Calculated properties

Task: estimate the r2SCAN result for ordered PbS0.5Se0.5 (I41/amd) (external pressure of 2 GPa) (remark: without LO-TO splitting).
Answer: top zone-centre optical mode 186 cm^-1

Task: estimate the r2SCAN result for Na2Mg2Si2O7 (P-31m) (remark: without LO-TO splitting).
Answer: top zone-centre optical mode 1111 cm^-1

Q: What does HSE06 give for LuTeF (R-3m) (remark: without LO-TO splitting)?
A: The top zone-centre optical mode is 423 cm^-1.

Q: What does PBEsol give for Ba3As2O8 (R-3m) (remark: without LO-TO splitting)?
A: The top zone-centre optical mode is 812 cm^-1.